Calculated properties

DFT (r2SCAN) predicts that Hg2Ge2P3As (space group C2) has a lattice parameter a of 12.41 Å, a unit-cell parameter b of 5.775 Å and a unit-cell parameter c of 5.806 Å.
DFT (r2SCAN) predicts that Cd2 Mg3 S8 Zn3 (space group #6) has a lattice parameter a of 6.875 Å, a unit-cell parameter b of 3.966 Å and a unit-cell parameter c of 13.00 Å.
DFT (r2SCAN) predicts that Ga-site In (next to 2 As, 1 P and 1 Sb) in As3 Ga6 P1 Sb2 (space group #5) (sublattice concentration 1/24) has a lattice parameter a of 5.805 Å, a unit-cell parameter b of 17.40 Å, a unit-cell parameter c of 5.803 Å, a mean distance between the dopant and its 4 nearest neighbours of 2.639 Å and a ΔV_atom/V_atom of 0.939 %.
DFT (r2SCAN) gives Cl-site Se (6-fold site) in Cl2 Cs1 Li1 (space group #129) (sublattice concentration 1/16) a lattice parameter a of 4.922 Å, a unit-cell parameter c of 9.542 Å, a ⟨d_NN⟩ at the dopant site of 2.550 Å and a ΔV_atom/V_atom of 1.249 %.
DFT (r2SCAN) predicts that Ga-site Al (8-fold site) in Ga3 Ti4 V1 (space group #139) (sublattice concentration 1/12) has a lattice parameter a of 4.385 Å, a unit-cell parameter c of 12.79 Å, a mean distance between the dopant and its 8 nearest neighbours of 2.714 Å and a ΔV_atom/V_atom of 0.245 %.
DFT (r2SCAN) predicts that W5Mo7 (space group P2/m) has a lattice parameter a of 5.465 Å, a unit-cell parameter b of 4.467 Å and a unit-cell parameter c of 7.745 Å.
DFT (r2SCAN) gives Bi1 P1 Sr2 Zn1 (space group #2) a lattice parameter a of 4.498 Å, a unit-cell parameter b of 7.650 Å and a unit-cell parameter c of 9.461 Å.
DFT (r2SCAN) gives Al1 Fe2 Ge1 (space group #221) a lattice parameter a of 5.674 Å.